Calculated properties

formula & space group & system & functional & result \\
\hline
rubidium chromium vanadium oxide (RbCrV2O7) & P2_1/c & temperature: 300 & Boltzmann equation in r2SCAN+U & mean relative phonon linewidth at 300 K (BTE, r2SCAN+U) 2.86 %; off-diagonal share of the phonon thermal conductivity at 300 K in an r2SCAN+U BTE calculation 34.76 % \\
manganese vanadium oxide (MnVO4) & Pnma & temperature: 300 & Boltzmann equation in r2SCAN+U & mean relative phonon linewidth at 300 K (BTE, r2SCAN+U) 2.21 %; off-diagonal share of the phonon thermal conductivity at 300 K in an r2SCAN+U BTE calculation 8.95 % \\
LiNi4O8 & C2/m & temperature: 300 & Boltzmann equation in r2SCAN+U & mean relative phonon linewidth at 300 K (BTE, r2SCAN+U) 3.58 %; off-diagonal share of the phonon thermal conductivity at 300 K in an r2SCAN+U BTE calculation 9.35 % \\
neltnerite (CaMn6SiO12) & - & temperature: 300 & Boltzmann equation in r2SCAN+U & mean relative phonon linewidth at 300 K (BTE, r2SCAN+U) 2.36 %; off-diagonal share of the phonon thermal conductivity at 300 K in an r2SCAN+U BTE calculation 31.68 % \\
magnesium iron bromide (MgFeBr4) & R-3m & - & Boltzmann equation in r2SCAN+U+rVV10 & mean relative phonon linewidth at 300 K (BTE, r2SCAN+U) 5.53 % \\
LaMoO3 & Pnma & temperature: 300 & Boltzmann equation in r2SCAN+U & mean relative phonon linewidth at 300 K (BTE, r2SCAN+U) 2.20 %; off-diagonal share of the phonon thermal conductivity at 300 K in an r2SCAN+U BTE calculation 7.16 % \\
Mn2Ge3O8 & P4_332 & temperature: 300 & Boltzmann equation in r2SCAN+U & mean relative phonon linewidth at 300 K (BTE, r2SCAN+U) 1.67 %; off-diagonal share of the phonon thermal conductivity at 300 K in an r2SCAN+U BTE calculation 7.44 % \\